Calculated properties

Calculations on Ba4BiSbO8 (space group Cmmm) with r2SCAN+D3(BJ) yield a lowest ω_opt(Γ) (< 0 if imaginary) of -83.46 cm⁻¹, a direction-averaged optical dielectric constant of 4.453 and a directionally averaged long-wavelength refractive index of 2.110. Calculations on CsRbAuP (space group P2₁/m, monoclinic) with r²SCAN (remark: doubtful) yield a static dielectric constant ε0 of 13.0. Calculations on LaInTe2 (space group R3m) with vdW-DF yield an effective mass of electrons of 0.77 m_e. With AM05, we obtain for wurtzite aluminum monophosphide (ε_biax = -1.6% in the (0001) plane) a calculated minimum direct energy gap of 2.591 eV. Measurements on unstrained AlP (phase not stated) find a smallest direct gap of 3.62 eV (77 K). With r²SCAN, we obtain for RuPt2 (space group I4/mmm) a volume per atom of 15.0 Å^3/atom. With PBEsol+SOC, we obtain for Pt3Ni2Au (space group P4/mmm) (at 5 GPa) a net spin moment of 0.29 μB per atom. Calculations on α-ThSi2-type LaSi2 (space group I41/amd) with MACE-MPA-0 (machine-learned potential) yield a lowest ω_opt(Γ) (< 0 if imaginary) of 100.9 cm⁻¹. With PBEsol, we obtain for YRhC₂ (space group Amm2, orthorhombic) a lowest ω_opt(Γ) (< 0 if imaginary) of 159.7 cm⁻¹, an electron-phonon coupling constant λ of 0.278 and an electronic MFP λe (T = 300 K) of 8.002 nm. Calculations on GaScAl₂N₄ (space group Cm, monoclinic) with r²SCAN (remark: without LO-TO splitting) yield a maximum zone-center phonon frequency (no LO-TO splitting) of 734 cm⁻¹. Calculations on Ba₃Sc₄O₉ (space group R-3, rhombohedral) with r²SCAN (remark: doubtful: two programs disagree under PBEsol) yield an effective mass of electrons of 1.80 m_e. Calculations on MgO (space group Pm-3m) with PBEsol yield an energy relative to the rock-salt phase of 738.0 meV atom⁻¹. With PBEsol, we obtain for MgGeS₂ (space group R-3m, rhombohedral) a Debye temperature from elastic wave velocities of 444.0 K. With rSCAN, we obtain for Ga₂PbBr₆ (space group R3, rhombohedral) a calculated Eg of 2.91 eV. Calculations on VRuPtPd (space group Pmmm, orthorhombic) with PET-MAD-S 1.6 (machine-learned potential) yield a volume per atom of 14.0 Å^3/atom. Calculations on ScAl₄P₅ (space group I-4, tetragonal) (lattice fixed to that of ScAl₄As₅) with HSE06 yield a calculated minimum direct energy gap of 2.728 eV. With PBEsol, we obtain for Au₂SiSb (space group R3m, rhombohedral) a volume per atom of 20.3 Å^3/atom.